formula & symmetry & system & theory & result \\
\hline
monoclinic Mn₂Co₂Al₇ & C2/m, no. 12 & (001) plane strained biaxially by +2%, remaining dimensions unchanged & r2SCAN meta-GGA & DOS near EF (about ±0.4 eV) 0.392 states/eV per atom; electron spin polarization in an energy window around EF -27.54 %; maximum atom-resolved spin moment 2.775 μB; strain-induced change in total energy 9.828 meV atom⁻¹; average in-plane stress (tensile positive) 5.578 GPa \\
G-phase MnAl₁₂ & - & uniaxial [111] strain of +1.5% & MS-PBEl & DOS near EF (about ±0.4 eV) 0.277 states/eV per atom \\